formula; symmetry; functional; remark; energy of mixing from TaAu and TaAg in the P4/mmm structure [meV/atom]
AgAu2Ta3; C2/m; WC; doubtful: it includes the strain energy of another functional's geometry; -12.23
Ag2AuTa3; C2/m; WC; doubtful: it includes the strain energy of another functional's geometry; -10.80